First-principles data

HISS predicts that PbCsAs (010) [No. 160] (slab thickness = 15.3 Å) has a VBM depth below vacuum of 3.1 eV.
r2SCAN+D3(BJ) predicts that a 2D form of PtHf2S3Se3 [No. 8] (1 ML) has a hole effective mass mh* harmonically averaged over directions of 0.291 m_e.
r2SCAN+rVV10 predicts that Ti2ZrCo2Ge4 [No. 12] (remark: doubtful: it includes the strain energy of another functional's geometry) has an alloy formation enthalpy from the C2/m parent compounds Co2Ti3Ge4 and Co2Zr3Ge4 of -26.98 meV per atom.
TPSS gives Zr3PdPtNiAl3 [P-6] (remark: doubtful: it includes the strain energy of another functional's geometry) an alloy formation enthalpy from the P-62m parent compounds Zr3Pt2NiAl3 and Zr3Pd2NiAl3 of -1.036 meV per atom.
r2SCAN predicts that Rh4LaGe2 (100) [No. 136] (slab thickness = 11.6 Å) has a γ_surf of 1.8 J/m2.
HISS+SOC gives a slab model of the (10-10) surface of barium oxide (roughly 8 angstroms thick) an EA of 0.8 eV.
r2SCAN predicts that a neutral Si vacancy in Y2Rh3Si [R-3m] (24-atom cell) has a DOS within ~0.4 eV of EF of 0.479 states/eV per atom.
r2SCAN predicts that a neutral Cu-site vacancy (site 2 of 5) in Cu10MgSr [No. 47] (24-atom host supercell) has a DOS within ~0.4 eV of EF of 0.328 states/eV per atom.